Simulation summary

[r2SCAN+rVV10] Al4Sb2Te2Se (Cm): mass per unit volume = 4.23 g/cm³, decomposition energy (negative if stable) = 15 meV/atom, cohesive energy of the solid = 3.61 eV/atom
[r2SCAN+rVV10] ScO(OH) (R3m), no spin: mass per unit volume = 3.11 g/cm³, cohesive energy of the solid = 5.88 eV/atom [lab value: ScO(OH) (orthorhombic, Cmcm): density 3020 kg/m³]